Calculated properties

At the rev-vdW-DF2//r²SCAN+rVV10 level, the etch step *MoF3 + *F → MoF4(g) (the Mo is an adatom, and takes F from the terrace) on Mo(110) with 3.6×10¹⁴ F/cm² on its terrace (cell area 1.12 nm²) (remark: not checked against measurements; a structure isn't fully relaxed) shows an E<sub>a</sub> of 0.38 eV and a barrier for the reverse step, starting from the adsorbed products of 0.24 eV. At the r²SCAN+rVV10 level, the reaction SiH2Cl* → SiHCl* + H* (decomposition of an adsorbed fragment; the group's H moves to a surface Si atom that is three or more bonds from its site, and its Si atom bonds to a surface Ge atom that is two bonds from its site) at the two atoms of one dimer (Si-SiH2Cl and Si-Cl) on otherwise clean Si(001)-2×1 in which one Ge atom sits in the nearest like top site that has no bond to the site (surface supercell of 2.36 nm²) (remark: this method missed its lab check on barriers; a bare dimer is flat rather than buckled in some state; a spin crossing wasn't calculated; a structure isn't fully relaxed) shows an E<sub>a</sub> of 0.86 eV and a reverse activation energy of 1.37 eV. At the HSE06-D3(BJ)//r²SCAN+rVV10 with a CCSD(T) cluster correction level, the etch step (*N)2(*NH)Si(CF3) + HCl(g) → (*N)2(*NH)SiCl + CHF3(g) (HCl replacing CF3) on β-Si<sub>3</sub>N<sub>4</sub>(0001) with a mixed termination of 6.0 NH<sub>2</sub> nm⁻² and 6.0 NH nm⁻² (in-plane cell area of 1.50 nm²) (remark: r2SCAN+rVV10 missed its lab check on barriers) shows an E(TS) − E(adsorbed reactants) of 2.58 eV, a transition-state energy relative to the separated reactants of 2.38 eV and a ΔE‡_rev (adsorbed products → TS) of 4.04 eV. At the RPBE//r²SCAN+rVV10 level, the etch step (*Ge)2(*GeH)GeH + HBr(g) → (*Ge)2GeHBr + *GeH2 (HBr breaking the Ge-Ge dimer bond) on H/Ge(100)-(2×1) with H-Ge-Ge-H dimers (in-plane cell area of 1.28 nm²) (remark: r2SCAN+rVV10 missed its lab check on barriers; a lower path may exist) shows an E(TS) − E(adsorbed reactants) of 1.32 eV, a transition-state energy relative to the separated reactants of 1.39 eV, a reverse activation energy of 1.64 eV and an overall E<sub>a</sub> (max. rise from any state to a later state) of 1.39 eV.